1. LaLuH₂O₂S₂ (space group Pm): LAK theoretical band gap 3.30 eV
2. intermetallic Mg₇Bi₂ (space group P3̄1m), fixed In₇Bi₂ cell: DFT (LDA) theoretical band gap 0.00 eV
3. ordered Sn₁.₅Si₁.₅Pb (space group P3m1), at a pressure of 4 GPa: DFT (r2SCAN) theoretical band gap 0.00 eV
4. AgCdHgBSe₄ (space group I4̄), under uniaxial strain of +1% in the [100] direction: hybrid DFT (HSE06) theoretical band gap 0.92 eV